- Mo((CH3)3CN)(N(CH3)2) adsorbed on Mo(111): rev-vdW-DF2 shortest bond from adsorbate Mo to surface Mo 2.51 Å, shortest bond from adsorbate C to surface Mo 2.69 Å, shortest bond from adsorbate N to surface Mo 2.10 Å, longest C-C bond length within the adsorbate 1.54 Å, longest Mo-N bond length within the adsorbate 2.14 Å, C-N bond length within the adsorbate 1.48 Å
- MoH2(cyclo[CCHCHCHCH])Cp adsorbed on Mo/N-terminated β-Mo2N(001): rev-vdW-DF2 shortest bond from adsorbate Mo to surface Mo 2.78 Å, shortest bond from adsorbate C to surface Mo 2.23 Å, shortest bond from adsorbate H to surface Mo 1.87 Å, longest Mo-C bond length within the adsorbate 2.38 Å, longest C-C bond length within the adsorbate 1.51 Å, longest Mo-H bond length within the adsorbate 1.87 Å